Calculated properties

crystal; symmetry; case; functional; total energy with respect to the R3m structure [meV/atom]
4H-germanium carbide; -; started as P63mc; r2SCAN meta-GGA; 0.28
2H-silicon carbide; P63mc; started as wurtzite; GGA-PBEsol; -625.5